Computed values

formula	symmetry	theory	result
FeOF	Pnma	r2SCAN+U	rms displacement along one axis at 0 K (Fe) 0.040 Å; rms displacement along one axis at 0 K (O) 0.056 Å; rms displacement along one axis at 0 K (F) 0.059 Å
monoclinic trizinc diarsenate (Zn<sub>3</sub>(AsO<sub>4</sub>)<sub>2</sub>)	P2<sub>1</sub>/c	r²SCAN	rms displacement along one axis at 0 K (Zn) 0.044 Å; rms displacement along one axis at 0 K (As) 0.035 Å; rms displacement along one axis at 0 K (O) 0.060 Å
monoclinic BaZrSi<sub>2</sub>O<sub>7</sub>	P2<sub>1</sub>/c	r²SCAN	rms displacement along one axis at 0 K (Ba) 0.038 Å; rms displacement along one axis at 0 K (Zr) 0.033 Å; rms displacement along one axis at 0 K (Si) 0.041 Å; rms displacement along one axis at 0 K (O) 0.058 Å
trigonal InGeIrO<sub>6</sub>	P-31c	r²SCAN	rms displacement along one axis at 0 K (In) 0.033 Å; rms displacement along one axis at 0 K (Ge) 0.035 Å; rms displacement along one axis at 0 K (Ir) 0.025 Å; rms displacement along one axis at 0 K (O) 0.052 Å
monoclinic NaP<sub>2</sub>	C2/m	r²SCAN	rms displacement along one axis at 0 K (Na) 0.078 Å; rms displacement along one axis at 0 K (P) 0.055 Å
orthorhombic Ca<sub>2</sub>NbO<sub>3</sub>N	Cmc2<sub>1</sub>	r²SCAN	rms displacement along one axis at 0 K (Ca) 0.047 Å; rms displacement along one axis at 0 K (Nb) 0.032 Å; rms displacement along one axis at 0 K (O) 0.057 Å; rms displacement along one axis at 0 K (N) 0.057 Å
cubic perovskite cesium cadmium trichloride	-	r2SCAN+rVV10	rms displacement along one axis at 0 K (Cs) 0.051 Å; rms displacement along one axis at 0 K (Cd) 0.041 Å; rms displacement along one axis at 0 K (Cl) 0.068 Å
CuAuGa2O4	P-6m2	r²SCAN	rms displacement along one axis at 0 K (Cu) 0.047 Å; rms displacement along one axis at 0 K (Au) 0.031 Å; rms displacement along one axis at 0 K (Ga) 0.036 Å; rms displacement along one axis at 0 K (O) 0.050 Å
monoclinic Sr<sub>2</sub>Ni(BO<sub>3</sub>)<sub>2</sub>	C2/m	r2SCAN+U	rms displacement along one axis at 0 K (Sr) 0.039 Å; rms displacement along one axis at 0 K (Ni) 0.040 Å; rms displacement along one axis at 0 K (B) 0.051 Å; rms displacement along one axis at 0 K (O) 0.058 Å
rhombohedral Cu<sub>3</sub>Mg<sub>2</sub>SbO<sub>6</sub>	R-3c	r²SCAN	rms displacement along one axis at 0 K (Cu) 0.049 Å; rms displacement along one axis at 0 K (Mg) 0.050 Å; rms displacement along one axis at 0 K (Sb) 0.029 Å; rms displacement along one axis at 0 K (O) 0.051 Å
ZnInGaSe4	I-4	r2SCAN+rVV10	rms displacement along one axis at 0 K (Zn) 0.049 Å; rms displacement along one axis at 0 K (In) 0.041 Å; rms displacement along one axis at 0 K (Ga) 0.044 Å; rms displacement along one axis at 0 K (Se) 0.043 Å
orthorhombic YCuS<sub>2</sub>	P2<sub>1</sub>2<sub>1</sub>2<sub>1</sub>	r²SCAN	rms displacement along one axis at 0 K (Y) 0.041 Å; rms displacement along one axis at 0 K (Cu) 0.056 Å; rms displacement along one axis at 0 K (S) 0.051 Å
monoclinic Ag<sub>3</sub>SnP<sub>7</sub>	P2<sub>1</sub>/m	r²SCAN	rms displacement along one axis at 0 K (Ag) 0.044 Å; rms displacement along one axis at 0 K (Sn) 0.038 Å; rms displacement along one axis at 0 K (P) 0.048 Å
orthorhombic sodium octahydridotriborate (NaB<sub>3</sub>H<sub>8</sub>)	Pmn2<sub>1</sub>	r2SCAN+rVV10	rms displacement along one axis at 0 K (Na) 0.086 Å; rms displacement along one axis at 0 K (B) 0.078 Å; rms displacement along one axis at 0 K (H) 0.151 Å
La2MnVO6	P21/c	r2SCAN+U	rms displacement along one axis at 0 K (La) 0.035 Å; rms displacement along one axis at 0 K (Mn) 0.041 Å; rms displacement along one axis at 0 K (V) 0.038 Å; rms displacement along one axis at 0 K (O) 0.060 Å
monoclinic niobium oxydiiodide (NbOI<sub>2</sub>)	C2	r2SCAN+rVV10	rms displacement along one axis at 0 K (Nb) 0.036 Å; rms displacement along one axis at 0 K (O) 0.062 Å; rms displacement along one axis at 0 K (I) 0.040 Å